Calculated properties

Calculations on W at an interstitial site in monoclinic HfO2 [P2_1/c] (charge -1, spin 1/2, about C1 symmetry, nucleus: O with 3 Hf at 2.13 to 2.21 Å and 1 W at 2.14 Å, 2.14 Å from the atom with the most spin) with r2SCAN on HSE06 geometries (remark: in a test radical the isotropic part was over 25% off the all-electron value) yield a ¹⁷O Fermi contact term of -3.41 MHz and an axial component of the ¹⁷O hyperfine tensor, (A∥ − A_iso)/2 of -3.79 MHz.
With r2SCAN on HSE06 geometries, we obtain for interstitial Li in α-quartz SiO2 [P3221] (charge 0, spin 1/2, about C1 symmetry, nucleus: O with 2 Si at 1.62 to 1.71 Å, 1.71 Å from the atom with the most spin) (remark: this charge is never the stable one; its structure isn't quite that of the measured centre; in a test radical the isotropic part was over 25% off the all-electron value) a ¹⁷O Fermi contact term of -118 MHz and an axial component of the ¹⁷O hyperfine tensor, (A∥ − A_iso)/2 of -22.7 MHz.
Calculations on an oxygen–aluminum divacancy (Va_O–Va_Al) in theta-Al2O3 (charge 0, spin 1/2, on the Al site with 4 O at a mean 1.77 Å and the O site with 3 Al at a mean 1.83 Å, about Cs symmetry, nucleus: O with 2 Al at 1.89 Å, with the most spin) with HSE06 yield a ¹⁷O Fermi contact term of -49.4 MHz, an axial component of the ¹⁷O hyperfine tensor, (A∥ − A_iso)/2 of -133 MHz, a ¹⁷O nuclear quadrupole coupling e²Qq/h of -15.4 MHz, an asymmetry parameter η of 0.23, a local spin population from Voronoi analysis of 0.899 electrons and a Ns↑ − Ns↓ in the atom's PAW sphere of 0.013 electrons.
Calculations on an oxygen divacancy (Va_O–Va_O) in monoclinic ZrO2 (charge -1, spin 1/2, on the O site with 4 Zr at a mean 2.21 Å and the O site with 4 Zr at a mean 2.21 Å, about Ci symmetry, nucleus: O with 3 Zr at 2.06 to 2.12 Å, 2.06 Å from the atom with the most spin, mean of 2 alike) with r2SCAN on HSE06 geometries (remark: in a test radical the isotropic part was over 25% off the all-electron value) yield a ¹⁷O Fermi contact term of 1.00 MHz and an axial component of the ¹⁷O hyperfine tensor, (A∥ − A_iso)/2 of -1.60 MHz.
Calculations on Au on Zn's site in wurtzite ZnO [P63mc] (charge +2, spin 1/2, about Cs symmetry, nucleus: O with 1 Au at 2.03 Å and 3 Zn at 2.04 to 2.10 Å, 3.13 Å from the atom with the most spin) with PBEsol on HSE06 geometries yield a ¹⁷O Fermi contact term of -1.48 MHz, an axial component of the ¹⁷O hyperfine tensor, (A∥ − A_iso)/2 of -2.94 MHz, a ¹⁷O nuclear quadrupole coupling e²Qq/h of -6.59 MHz and a local spin population from Voronoi analysis of 0.014 electrons.
Calculations on Hg incorporated on the Ga sublattice in InGaZnO4 [P2/m] (Ga and Zn ordered in rows, charge 0, spin 1/2, about Cs symmetry, nucleus: O with 1 Ga at 1.85 Å, 2 Zn at 1.95 to 2.18 Å and 1 Hg at 2.21 Å, 2.88 Å from the atom with the most spin, mean of 2 alike) with DD-PBE0 on HSE06 geometries yield a ¹⁷O Fermi contact term of -17.2 MHz, an axial component of the ¹⁷O hyperfine tensor, (A∥ − A_iso)/2 of -17.5 MHz, a ¹⁷O nuclear quadrupole coupling e²Qq/h of 4.15 MHz and a local spin population from Voronoi analysis of 0.099 electrons.
Calculations on Ti incorporated on the Hf sublattice in ordered Hf0.5Zr0.5O2 [Pc] (polar orthorhombic phase, Hf and Zr in alternate (001) planes, charge -2, spin 1, about C1 symmetry, nucleus: O with 2 Zr at 2.09 to 2.21 Å, 1 Hf at 2.13 Å and 1 Ti at 2.26 Å, 2.26 Å from the atom with the most spin) with r2SCAN on HSE06 geometries (remark: in a test radical the isotropic part was over 25% off the all-electron value) yield a ¹⁷O Fermi contact term of -0.94 MHz and an axial component of the ¹⁷O hyperfine tensor, (A∥ − A_iso)/2 of -1.00 MHz.